Computed values

orthorhombic Ca₂ZrO₄ in Pbam, #55, n-type carriers
functional: HSE06 + spin-orbit coupling
largest ratio of power factor to scattering time at 300 K: 5.8 ×10¹⁰ W/(m K² s)
largest ratio of power factor to scattering time at 600 K: 18 ×10¹⁰ W/(m K² s)
largest ratio of power factor to scattering time at 900 K: 29 ×10¹⁰ W/(m K² s)

monoclinic RbZn₄(BO₃)₃ in P2/c, #13, p-type conduction
functional: HSE06 + spin-orbit coupling
largest ratio of power factor to scattering time at 300 K: 15 ×10¹⁰ W/(m K² s)
largest ratio of power factor to scattering time at 600 K: 19 ×10¹⁰ W/(m K² s)
largest ratio of power factor to scattering time at 900 K: 18 ×10¹⁰ W/(m K² s)

tetragonal ZnInAlSe₄ in I4̄, #82, p-type conduction
functional: HSE06 + spin-orbit coupling
largest ratio of power factor to scattering time at 300 K: 13 ×10¹⁰ W/(m K² s)
largest ratio of power factor to scattering time at 600 K: 33 ×10¹⁰ W/(m K² s)
largest ratio of power factor to scattering time at 900 K: 48 ×10¹⁰ W/(m K² s)

BaAg2TiSe3S in P1, holes
functional: r2SCAN + spin-orbit coupling
remark: The undoped crystal's own electrons and holes change the coefficient by 10 μV/K or more up to 10¹⁸ per cm³ at 900 K, and the second set's often at heavier doping and lower temperature too. Those values hang on the gap, and on giving electrons and holes the same relaxation time. r2SCAN usually makes a gap too narrow. HSE06 gives these bands a gap of 1.33 eV
largest ratio of power factor to scattering time at 300 K: 2.9 ×10¹⁰ W/(m K² s)
largest ratio of power factor to scattering time at 600 K: 7.8 ×10¹⁰ W/(m K² s)
largest ratio of power factor to scattering time at 900 K: 14 ×10¹⁰ W/(m K² s)

Sr5CaTe6 in C2/m, holes
functional: HSE06 + spin-orbit coupling
largest ratio of power factor to scattering time at 300 K: 5.4 ×10¹⁰ W/(m K² s)
largest ratio of power factor to scattering time at 600 K: 14 ×10¹⁰ W/(m K² s)
largest ratio of power factor to scattering time at 900 K: 25 ×10¹⁰ W/(m K² s)

hexagonal SrHfSi₃O₉ in P6̄c2, #188, n-type carriers
functional: HSE06 + spin-orbit coupling
largest ratio of power factor to scattering time at 300 K: 2.9 ×10¹⁰ W/(m K² s)
largest ratio of power factor to scattering time at 600 K: 7.8 ×10¹⁰ W/(m K² s)
largest ratio of power factor to scattering time at 900 K: 14 ×10¹⁰ W/(m K² s)

orthorhombic TiAsTe in Immm, #71, n-type carriers
functional: HSE06 + spin-orbit coupling
largest ratio of power factor to scattering time at 300 K: 7.4 ×10¹⁰ W/(m K² s)
largest ratio of power factor to scattering time at 600 K: 24 ×10¹⁰ W/(m K² s)
largest ratio of power factor to scattering time at 900 K: 40 ×10¹⁰ W/(m K² s)

rhombohedral TeSe₂ in R3̄m, #166, n-type carriers
functional: r2SCAN + spin-orbit coupling
remark: The undoped crystal's own electrons and holes change the coefficient by 10 μV/K or more up to 10¹⁸ per cm³ at 300 K, up to 10¹⁹ at 600 K and up to 10²⁰ at 900 K, and the second set's often at heavier doping and lower temperature too. Those values hang on the gap, and on giving electrons and holes the same relaxation time. r2SCAN usually makes a gap too narrow. HSE06 gives these bands a gap of 0.32 eV
largest ratio of power factor to scattering time at 300 K: 5.1 ×10¹⁰ W/(m K² s)
largest ratio of power factor to scattering time at 600 K: 14 ×10¹⁰ W/(m K² s)
largest ratio of power factor to scattering time at 900 K: 23 ×10¹⁰ W/(m K² s)